First-principles data

the (110) SnMnAgS4 surface [Imma, orthorhombic] (terminated by half a layer of Ag over S, from the bulk band edges) was studied in DFT-HSE06, where its electron affinity equals 5.61 eV. A (11-20) slab of MgHfO3 (magnesium hafnate) [R3c, rhombohedral] (terminated by O over 2 O, from the bulk band edges) was studied in DFT-r2SCAN, where its electron affinity equals 1.74 eV. Within DFT-HSE06, the (310) A-site-ordered perovskite Mn4Cu3CaO12 surface (terminated by O over CuMn2 (out of Cu2Mn2) and O, from the bulk band edges) is found to have an electron affinity of 4.86 eV. The (10-11) surface of Ba4HfO6 [R-3c] (ending in Ba over O, from the bulk band edges) was studied in DFT-HSE06, where its electron affinity equals 0.08 eV.